r²SCAN predicts that an In atom (with a share of the trapped electrons; neighbours O at 2.11, 2.26, 2.26 and 2.30 Å; nearest metal Zn at 2.55 Å; 1.87 Å from the defect) at an O vacancy holding one H (charge -1; as H on metal; the missing O was bonded to 3 In and 1 Zn; nearest metals Zn at 1.6 Å, In at 1.9 Å, In at 2.4 Å, In at 2.4 Å and Ga at 3.5 Å) in InGaZnO4 in the amorphous state (remark: a learned potential made the glass; metals trap two of the electrons, and in HSE06 such forms are almost never as stable as charge +1) has a n_s(defect) − n_s(no defect) within the same atom's sphere of 0.18.